First-principles data

## KLaBiSb3O11 in P23
r²SCAN+U results
shear modulus: 59 GPa
Young's modulus of elasticity: 153 GPa

## Mn3Fe9Sn8 in R-3m, no. 166
r2SCAN results
remark: the magnetic order is undecided
net magnetic moment μ: 1.62 Bohr magnetons per atom

## Hg(HF2)F·H2O in P2_1/m, no. 11
r²SCAN+rVV10 results
calculated density: 6.05 g/cm³
cohesive energy: 3.10 eV/atom

## TiGeSi in Fdd2, no. 43
r2SCAN results
E_form: -0.43 eV/atom

## PdSi23O48 in C2, no. 5
r2SCAN results
E_form: -2.86 eV/atom

## TiVMoN3 in P-62c, (21-31) surface
r2SCAN results
surface energy γ: 3.18 J m-2

## HgZnGa3As3Se2 in Pca2_1, no. 29
r²SCAN+rVV10 results
calculated density: 6.04 g/cm³
decomposition energy (negative if stable): 26 meV atom⁻¹
cohesive energy: 3.08 eV/atom

## perovskite lanthanum rhodate, (100) surface plane
r²SCAN+rVV10 results
remark: about 0.5 eV more on a face of like energy
electron affinity χ from a semilocal functional: 3.67 eV
ionisation potential from a semi-local functional: 4.54 eV

## Ni5Cu7 in Cmmm, no. 65
r2SCAN results
remark: the magnetic order is undecided
net magnetic moment μ: 0.19 Bohr magnetons per atom

## WAl2 in Immm, no. 71
r2SCAN results
net magnetic moment μ: 0.00 Bohr magnetons per atom

## CsTa8Te12 in P-1
r²SCAN+rVV10 results
average volume per atom: 29.9 A^3/atom

## LuZnBe(PO4)F4 in Cm, no. 8
HSE06 results
computed Eg^dir: 6.53 eV